Calculated properties

crystal, symmetry, case, method, remark, γ_surf [J m⁻²]
AlScN2 (100) surface, No. 129, 12.3 Å film, r2SCAN+rVV10, -, 2.9
TiWO4 (100) surface, No. 18, 9.3 Å film, DFT (PBEsol), -, 1.3
AgLaMgSi2 (100) surface, No. 119, 6.4 Å film, PET-OMAD-S (machine-learned potential), -, 1.2
Cu2Sr3O5 (010) surface, No. 71, 7.8 Å film, vdW-DF-cx, doubtful: it includes the strain energy of another functional's geometry, 1.3
AlNi2Ti2 (100) surface, No. 127, 10.1 Å film, PET-OMat-S (machine-learned potential), -, 2.2
VNiGa, I4mm, "(110) surface, 7.5 Å film", DFT-LDA, doubtful: it includes the strain energy of another functional's geometry, 2.3
YLaO4 (010) surface, No. 8, 7.9 Å film, DFT (PBEsol), -, 1.1
Zn3S2Se, Cmc21, "(110) surface, 11.3 Å film", MACE-MPA-0 (machine-learned potential), -, 0.3
SnInAu4Sb2 (100) surface, No. 139, 14.1 Å film, HSE06 hybrid DFT, doubtful: it includes the strain energy of another functional's geometry, 0.4
HgCu2SiSSe3 (010) surface, No. 8, 4.0 Å film, HSE06 hybrid DFT, -, 0.3
AlCu6 (11-20) surface, No. 166, 5.2 Å film, EAM (force field), -, 1.4
MgLiCsS2 (100) surface, No. 119, 8.3 Å film, HSEsol, doubtful: it includes the strain energy of another functional's geometry, 0.5